Simulation summary

Crystal  Space group  Case  Method  Remark  Result
Mg3Y3PdCuAl  P3  neutral Al-on-Y antisite, 27-atom cell, from the pure elements  r2SCAN  -  formation energy 1.12 eV
(10-10)-oriented Ti2Ge surface  #189  slab thickness = 6.0 Å  PBEsol  -  surface energy 2.40 J/m2
CsSrCO3F  #38  Sr-site K (K_Sr), 1 in every 4 substituted  PBEsol  doubtful: it relaxed to a cell whose proportions differ from the given one's by over 8%  net spin moment of the cell 0.999 μB; largest spin moment on one atom 0.101 μB
Ca2ZnNSb  #11  -  PBEsol  -  formation energy -0.83 eV/atom